{"formula": "Al1 Bi2 Co1 O6", "sg": "Pmm2, No. 25", "xc": "HSE06", "remark": "not the ground state", "magnetization M [μ_B/atom]": 0.4}
{"formula": "Ge2 Si2 Ta1 Ti3", "sg": "Pmmm, No. 47", "case": "-4.5% biaxial strain in the (100) plane", "xc": "PBE", "mean atomic volume [Å^3/atom]": 15}